DFT results

Within r2SCAN+U, monoclinic Y8Ni3SnF32 (space group C2/m) (remark: the magnetic order is undecided) is found to have a largest atomic moment of 1.75 μB, a magnetisation of 0.04 T and a lead of parallel spins over the best other order of 0.0 meV per magnetic atom.
Within r²SCAN, tetragonal DyFeSi (space group P4/nmm) (remark: 4f moments left out) is found to have a largest atomic moment of 2.35 μB, a magnetisation of 0.00 T, a size of the spin polarisation at Fermi level of 0.00 % and a lead of parallel spins over the best other order of -13 meV per magnetic atom. In the lab, it shows a saturation moment per atom of 1.73 μB (PbFCl type).